DFT results

scheelite-type CaMoO<sub>4</sub>(001) surface (space group I4<sub>1</sub>/a, tetragonal), 8.5 Å thick film; r²SCAN; ionization potential: 7.75 eV
(100)-oriented KAuCl2 surface (space group C2/m, #12), 12.2 Å film; GAM; ionization potential: 6.36 eV
CdSnZnO3 (space group P21/m), (010) surface, 8.8 Å film; r2SCAN+D3(BJ); ionization potential: 5.22 eV
BiGaSe3 (space group P21/m), (001) surface, 20.0 Å film; SOGGA; ionization potential: 4.39 eV